Simulation summary

r2SCAN+rVV10 gives ScHBrCl [P-6m2] an electron density of states mass of 7.3 m_e, an effective density of conduction states at 300 K of 5e+20 per cm³, a distance to the next conduction band of 0.00 eV, a hole mass of 2.1 m_e, a hole density of states mass of 3.8 m_e and an effective density of valence states at 300 K of 1.9e+20 per cm³.

r2SCAN+rVV10 predicts that CrW3S8 [P-6m2] has a log moment slope with log volume of 0.57 and a hydrostatic bulk modulus of 36.5 GPa.

r2SCAN+rVV10 gives Ta2WTe4Se2 [P3m1] a density of 8.67 g/cm³.

r²SCAN gives WCrPt14 [P4/mmm] a states at Fermi level with spin-orbit coupling of 0.97 per eV per atom and a cohesive energy with spin-orbit coupling of 5.37 eV/atom.

r²SCAN predicts that Au4InBi [Cmcm] has a plasma frequency of 4.91 eV, a rms Fermi velocity of 8.02 ×10⁵ m/s, a resistivity times mean free path of 17.5 ×10⁻¹⁶ Ω m², a lowest plasma frequency of 3.78 eV, a highest plasma frequency of 5.40 eV and a resistivity times mean free path along best axis of 14.6 ×10⁻¹⁶ Ω m².

r²SCAN gives BaPdZn2Ga [Imm2] a permittivity at 633 nm (ε1) of -9.6 and a permittivity at 633 nm (ε2) of 13.

r²SCAN gives Ba5Ag5Zn2 [C2/m] a states at the Fermi level of 0.71 per eV per atom.

r²SCAN predicts that MgRuPtAl [F-43m] has a states at Fermi level with spin-orbit coupling of 0.30 per eV per atom and a cohesive energy with spin-orbit coupling of 4.87 eV/atom.

r2SCAN+rVV10 gives VMoSe4 [P-6m2] an other spins edge below the valence band top of 0.01 eV and an other spins edge above the conduction band bottom of 0.04 eV.

r²SCAN predicts that Au2InGe [Pmmn] has a volume of 20.7 Å³ per atom.

r²SCAN predicts that Li3PaU2Se6 [C2/m] has an energy of formation of -1.55 eV per atom.

r²SCAN predicts that Dy5NiPb3 [P63/mcm] has an electrons per atom (filled shells, Dy 5d) of 2.0, a band centre from the Fermi level (filled shells, Dy 5d) of -1.98 eV, an electrons per atom (filled shells, Ni 3d) of 8.9, a band centre from the Fermi level (filled shells, Ni 3d) of -2.08 eV, an electrons per atom (filled shells, Pb 6s) of 1.5 and a band centre from the Fermi level (filled shells, Pb 6s) of -8.91 eV.